First-principles data

Compound & Symmetry & System & Functional & Remark & Result \\
\hline
PuRh2Si2 & I4/mmm & - & DFT-LDA & not the ground state & DOS near EF (about ±0.4 eV) 1.624 states/eV per atom; spin polarisation of the electronic states near the Fermi level 71.37 %; max. atomic spin moment ms 4.824 Bohr magnetons \\
TiNb₂Sb & P4₂/mmc & - & HSE06 hybrid DFT & - & DOS near EF (about ±0.4 eV) 0.794 states/eV per atom \\
Ni₄Au₂CuAg₂ & C2/m & - & r2SCAN meta-GGA & - & DOS near EF (about ±0.4 eV) 0.945 states/eV per atom; spin polarisation of the electronic states near the Fermi level -59.40 %; max. atomic spin moment ms 0.512 Bohr magnetons; mixing enthalpy with respect to C2/m Ni₄Au₂Ag₃ and C2/m Ni₄Au₂Cu₃ -4.190 meV/atom \\
Ba3AlO5 & I4/mcm & - & GAM & - & DOS near EF (about ±0.4 eV) 0.866 states/eV per atom \\
Ta₄Mo₅ & I4/mmm & Nb(Ta) center, 1-in-12 replacement & DFT (PBEsol) & - & DOS near EF (about ±0.4 eV) 0.668 states/eV per atom \\
D019 Ni₃Sn & - & Fe(Sn) center, 1-in-6 replacement & DFT (PBEsol) & - & DOS near EF (about ±0.4 eV) 0.925 states/eV per atom; spin polarisation of the electronic states near the Fermi level -13.03 %; net spin magnetic moment per cell 4.785 Bohr magnetons; max. atomic spin moment ms 3.031 Bohr magnetons \\
La₂In₃Al & Fmmm & Zr(La) center (14-fold site), 1-in-12 replacement & HSE06 hybrid DFT & - & DOS near EF (about ±0.4 eV) 0.385 states/eV per atom \\
Ir3RhAl4 & I4/mmm & - & r2SCAN+SOC & - & DOS near EF (about ±0.4 eV) 0.304 states/eV per atom \\
TiCr₂Te₆ & C2/m & - & r2SCAN+rVV10 & - & DOS near EF (about ±0.4 eV) 0.387 states/eV per atom; spin polarisation of the electronic states near the Fermi level 22.69 %; max. atomic spin moment ms 3.149 Bohr magnetons \\
TaNiGa & P31m & - & r2SCAN+SOC & - & DOS near EF (about ±0.4 eV) 0.518 states/eV per atom \\
TiSnS3Se & Imm2 & - & r2SCAN meta-GGA & - & DOS near EF (about ±0.4 eV) 0.146 states/eV per atom \\
TaMoWReSe₈ & Pmm2 & - & r2SCAN+D3(BJ) & doubtful: the cells may be in different spin or electronic states, so their differences needn't come from the stated change & DOS near EF (about ±0.4 eV) 0.393 states/eV per atom; G_VRH 35.60 GPa; isotropic Young's modulus in the Voigt–Reuss–Hill (VRH) scheme 86.60 GPa \\